Computed values

FeAgSb6 [C2/m] was studied in r²SCAN+rVV10, where its magnetic moment at the Fe site equals 0.81 μ_B.
intermetallic PuRh2Au [P4/mmm, tetragonal] was studied in r2SCAN, where its magnetic moment at the Pu site equals 4.23 μ_B, its magnetic moment at the Rh site equals -0.31 μ_B and its magnetic moment at the Au site equals -0.03 μ_B.
Within r2SCAN, CrFe5 [Cmmm] is found to have a magnetic moment at the Cr site of -2.26 μ_B.
Within r2SCAN, barium scandium titanium oxide (Ba3ScTi2O9) [P-3m1, trigonal] is found to have a magnetic moment at the Ti site of -0.03 μ_B.
intermetallic Fe2PtCu [Pmmn, orthorhombic] was studied in r2SCAN, where its magnetic moment at the Fe site equals 3.05 μ_B, its magnetic moment at the Pt site equals 0.39 μ_B and its magnetic moment at the Cu site equals 0.10 μ_B.
Gd2Ni2Cu [Immm] was studied in r2SCAN, where its magnetic moment at the Gd site equals 7.14 μ_B and its magnetic moment at the Ni site equals -0.11 μ_B.
Within r2SCAN, intermetallic VMnFeCo [F-43m, cubic] is found to have a magnetic moment at the V site of -1.94 μ_B, a magnetic moment at the Mn site of 3.10 μ_B, a magnetic moment at the Fe site of 2.82 μ_B and a magnetic moment at the Co site of 1.68 μ_B.
cerium plutonium bromide (CePu2Br6) [C2/m, monoclinic] was studied in r²SCAN+rVV10, where its magnetic moment at the Ce site equals 1.40 μ_B and its magnetic moment at the Pu site equals 5.32 μ_B.
intermetallic FeCoNi [I4mm, tetragonal] was studied in r2SCAN, where its magnetic moment at the Fe site equals 2.94 μ_B, its magnetic moment at the Co site equals 2.03 μ_B and its magnetic moment at the Ni site equals 0.78 μ_B.
Within r²SCAN+rVV10, Tl3UNp2Te6 [C2/m] is found to have a magnetic moment at the U site of 2.73 μ_B and a magnetic moment at the Np site of 3.87 μ_B.
Within r2SCAN, intermetallic Zr3VFe4 [P4/mmm, tetragonal] is found to have a magnetic moment at the V site of -1.81 μ_B.
yttrium ruthenium telluride (Y7Ru2Te2) [Imm2, orthorhombic] was studied in r2SCAN, where its magnetic moment at the Ru site equals 0.04 μ_B.
manganese nickel silicide (Mn2NiSi) [I-4m2, tetragonal] was studied in r2SCAN, where its magnetic moment at the Ni site equals 0.03 μ_B.
platinum chromium selenide (Pt2CrSe6) [C2/m, monoclinic] was studied in r²SCAN+rVV10, where its magnetic moment at the Cr site equals 2.81 μ_B.
chromium manganese cobalt germanide (CrMnCoGe) [F-43m, cubic] was studied in r2SCAN, where its magnetic moment at the Cr site equals 2.71 μ_B, its magnetic moment at the Mn site equals -2.30 μ_B and its magnetic moment at the Co site equals 1.48 μ_B.
intermetallic Zr2TiV [Fm-3m, cubic] was studied in r2SCAN, where its magnetic moment at the Zr site equals -0.23 μ_B, its magnetic moment at the Ti site equals -1.55 μ_B and its magnetic moment at the V site equals 2.54 μ_B.
Within r2SCAN, Cm3CoAl3Ge2 [P-62m, hexagonal] is found to have a site-projected magnetic moment of curium of 6.75 μ_B, a magnetic moment at the Co site of 0.43 μ_B, a magnetic moment at the Al site of -0.03 μ_B and a magnetic moment at the Ge site of -0.09 μ_B.
Within r²SCAN+U, trirutile-type lithium hexafluoromolybdate(IV) [P4_2/mnm, tetragonal] is found to have a magnetic moment at the Mo site of 1.11 μ_B.
lanthanum neptunium oxide (La2NpO6) [C2/m, monoclinic] was studied in r2SCAN, where its magnetic moment at the Np site equals 0.96 μ_B.
silver iron chromium oxide (Ag2FeCrO4) [P-3m1, trigonal] was studied in r²SCAN+U, where its magnetic moment at the Cr site equals 2.48 μ_B.
K2Pa(PO4)2 [P-3, trigonal] was studied in r2SCAN, where its magnetic moment at the Pa site equals 0.82 μ_B.
Within r2SCAN, BaMg3Cu [Pm-3m] is found to have a magnetic moment at the Ba site of 0.20 μ_B.
Within r2SCAN, Sr2Am(PO4)2 [R-3m, rhombohedral] is found to have a magnetic moment at the Am site of 6.42 μ_B.
calcium nickel tantalum oxide (Ca2NiTaO6) [P2_1/m, monoclinic] was studied in r²SCAN+U, where its magnetic moment at the Ni site equals 1.28 μ_B.
Within r2SCAN, francium rubidium silver fluoride (FrRbAg2F5) [P4/mmm, tetragonal] is found to have a magnetic moment at the Ag site of 0.07 μ_B.
Within r²SCAN+U, BaSr7CoFe7O24 [R3m, rhombohedral] is found to have a magnetic moment at the Co site of 2.70 μ_B.
Within r2SCAN, YbPu(BO3)2 [R-3] is found to have a magnetic moment at the Yb site of -0.64 μ_B and a magnetic moment at the Pu site of 4.18 μ_B.
Within r²SCAN+U, CaCrNpO6 [P-31c] is found to have a magnetic moment at the Cr site of 2.34 μ_B and a magnetic moment at the Np site of 0.23 μ_B.
VWF6 [R-3] was studied in r²SCAN+U, where its magnetic moment at the V site equals 2.19 μ_B and its magnetic moment at the W site equals 1.06 μ_B.
Within r²SCAN+rVV10, K4EuGe2Se6 [C2] is found to have a magnetic moment at the Eu site of 6.86 μ_B.
intermetallic ScNi4Pt [F-43m, cubic] was studied in r2SCAN, where its magnetic moment at the Sc site equals -0.12 μ_B, its magnetic moment at the Ni site equals 0.53 μ_B and its magnetic moment at the Pt site equals 0.16 μ_B.
Within r2SCAN, PdCr2S4 [Fd-3m] is found to have a magnetic moment at the Pd site of -0.46 μ_B, a magnetic moment at the Cr site of 2.64 μ_B and a magnetic moment at the S site of -0.16 μ_B.